Simulation summary

Task: estimate the r2SCAN+rVV10 result for trihafnium tetranitride (Hf3N4) (space group Pnma, #62).
Answer: formation energy per atom -1.9 eV atom⁻¹

Task: estimate the DFT-r2SCAN result for LaMg4Pd (space group Pmma, #51).
Answer: formation energy per atom -0.4 eV atom⁻¹

Task: estimate the DFT-r2SCAN result for O8Pb3Si (space group P3221, #154).
Answer: formation energy per atom -1.3 eV atom⁻¹

Q: What does DFT-HSE06 give for CdHg4Se5 (space group I-4m2, #119)?
A: The formation energy per atom is -0.4 eV atom⁻¹.

Q: What does DFT-r2SCAN give for β-BiFeO3 (space group Pnma)?
A: The formation energy per atom is -1.5 eV atom⁻¹.

Q: What does r2SCAN+rVV10 give for HRbS3 (space group P21, #4)?
A: The formation energy per atom is -0.5 eV atom⁻¹.

Q: What does DFT-r2SCAN give for strontium disulfide (SrS2) (space group I4/mcm, #140)?
A: The formation energy per atom is -1.6 eV atom⁻¹.

Task: estimate the DFT-r2SCAN result for Al7As8In (space group F-43m, #216).
Answer: formation energy per atom -0.6 eV atom⁻¹

Task: estimate the DFT-r2SCAN result for Ag3Al (space group P63/mmc, #194).
Answer: formation energy per atom 0.0 eV atom⁻¹

Q: What does DFT-r2SCAN give for Pt4Si3Sr2Zn (space group P-4m2, #115)?
A: The formation energy per atom is -0.9 eV atom⁻¹.

Task: estimate the DFT-HSE06 result for GaInN2 (space group P3m1, #156).
Answer: formation energy per atom -0.2 eV atom⁻¹

Task: estimate the DFT-r2SCAN result for erbium vanadate (ErVO4) (space group I41/a, #88).
Answer: formation energy per atom -3.3 eV atom⁻¹

Task: estimate the DFT-r2SCAN result for AlSc2 (space group P63/mmc, #194).
Answer: formation energy per atom -0.4 eV atom⁻¹

Task: estimate the DFT-HSE06 result for PbLa3O6 (space group R-3).
Answer: formation energy per atom -2.9 eV atom⁻¹

Q: What does DFT-r2SCAN give for Ca2Ni7 (space group R-3m, #166)?
A: The formation energy per atom is -0.1 eV atom⁻¹.

Task: estimate the DFT-r2SCAN result for eta-AuSn4 (space group Ccce).
Answer: formation energy per atom 0.0 eV atom⁻¹
When AuSn4 (phase not stated) is measured, the formation enthalpy is -9.25 kcal/mol (298.15 K).